Simulation summary

GGA-PBEsol predicts that Rh (Fm-3m) (remark: doubtful) has a Young's modulus (Hill average) of 429.2 GPa, an elastic constant C44 of 207.4 GPa, a Poisson's ratio (Hill average) of 0.255 and a longitudinal speed of sound in a polycrystal of 6.437 km/s. Experiment gives it a Young's modulus of 379 GPa (fcc, 293 K), a C44 of 184 GPa (single crystal), a Poisson's ratio of 0.26 (fcc) and a longitudinal speed of sound of 6190 m/s.